Computed values

ScCuS2 (P-421m) by r²SCAN -> formation energy per atom -1.49 eV atom⁻¹
Zr2Sb (I4/mmm, No. 139) by HSE06 -> computed energy gap 0.00 eV
MgCrTeO6 (P312, No. 149) by GGA-PBEsol -> crystallographic density Dx 5.105 g/cm3, cell parameter a 5.003 Å
MgAu2Sn (P4/mmm, No. 123) by BEEF-vdW -> minimum optical phonon frequency ω_min at the Γ point (imaginary modes negative) 19.03 1/cm
Ca2NiPd (Fm-3m), on the lattice of Ca2PtPd by HSEsol (remark: doubtful: the cells may be in different spin or electronic states, so their differences needn't come from the stated change) -> DOS near EF (about ±0.2 eV) 0.298 states/eV per atom
Mo2STe3 (P-3m1), -2% biaxial strain in the (0001) plane by r2SCAN+rVV10 -> ε⊥ (normal to the (0001) plane) 1.028 %
half-Heusler NbIrGe by RPA@r2SCAN -> formation energy per atom -0.63 eV atom⁻¹
Nb2Pd (I4/mcm, No. 140) by GGA-PBEsol -> minimum optical phonon frequency ω_min at the Γ point (imaginary modes negative) 83.05 1/cm
fcc Ag, -0.8% [111] uniaxial strain by r²SCAN -> product of resistivity and electron mean free path in the ab plane 8.567 10⁻¹⁶ Ω m², (ρλ)_c 8.447 10⁻¹⁶ Ω m², elastic strain energy 0.308 meV per atom, longitudinal stress in uniaxial tension (+) or compression (−) -0.904 GPa
Sr2Ni3P4 (P-4m2, No. 115) by r²SCAN -> formation energy per atom -0.81 eV atom⁻¹
Mg2La2Ag3AuGa2 (C2, No. 5) by r²SCAN -> crystallographic density Dx 7.358 g/cm3, mean nearest-neighbour (NN) spacing 2.806 Å, cell parameter a 6.022 Å, b-axis length 12.29 Å, unit-cell parameter c 6.042 Å, lattice parameter β (conventional cell) 95.28 deg
YGaAl2N4 (Pmm2, No. 25), +3.6% [010] uniaxial strain by r²SCAN -> cell parameter a 3.286 Å, b-axis length 6.900 Å, unit-cell parameter c 4.351 Å, crystallographic density Dx 4.521 g/cm3, mean nearest-neighbour (NN) spacing 1.965 Å, smallest first-neighbour distance of aluminum 1.906 Å
ordered In0.6Al0.4N (I-4m2, No. 119) by HSE06 -> minimum optical phonon frequency ω_min at the Γ point (imaginary modes negative) 91.28 1/cm
NbPd2 (Immm), at 4 GPa by PET-OMat-S (machine-learned potential) (remark: without LO-TO splitting) -> highest phonon wavenumber at q = 0 (without LO–TO splitting) 194 1/cm
ordered SnS1.5Te0.25Se0.25 (Cm, No. 8) by PET-OMAD-S (machine-learned potential) (remark: doubtful: it includes the strain energy of another functional's geometry) -> formation energy per atom -0.36 eV atom⁻¹
Ba2CoPdN (P4/mmm, No. 123) by GGA-PBEsol -> DOS near EF (about ±0.4 eV) 0.494 states/eV per atom, max. Γ phonon freq. (computed cell) 867.1 1/cm
Fe3Ni3SbAs2 (P-62m, No. 189) by HSE06 (remark: not the ground state) -> volume 14.4 Å^3/atom
ordered BeSiP0.5Sb1.5 (C2, No. 5) by r2SCAN+D4 -> conduction-band effective mass 0.38 m_0
Ti3Pb (P6_3/mmc, No. 194) by r²SCAN -> minimum optical phonon frequency ω_min at the Γ point (imaginary modes negative) 66.37 1/cm
RhTeS2 (C2/m), +2.4% biaxial strain in the (001) plane, other dimensions held by PET-OMat-S (machine-learned potential) (remark: without LO-TO splitting) -> highest phonon wavenumber at q = 0 (without LO–TO splitting) 316 1/cm
ordered Mg1.25Cd0.75C (P-43m, No. 215) by MACE-MPA-0 (machine-learned potential) (remark: doubtful: the cell and its end members may not have kept one structure) -> energy of mixing ΔE_mix (reference states: Mg2C and Cd2C, both in space group Fm-3m) -19.71 meV per atom
ZrCrAu8 (P4/m, No. 83) by r²SCAN -> DOS near EF (about ±0.2 eV) 0.385 states/eV per atom, maximum atom-resolved spin moment 3.861 Bohr magnetons
WTiSi2 (P4mm, No. 99) by r²SCAN -> product of resistivity and electron mean free path in the ab plane 8.975 10⁻¹⁶ Ω m², (ρλ)_c 19.94 10⁻¹⁶ Ω m²
ordered In0.75Ga0.125Al0.125P (R3m, No. 160) by r²SCAN -> formation energy per atom -0.42 eV atom⁻¹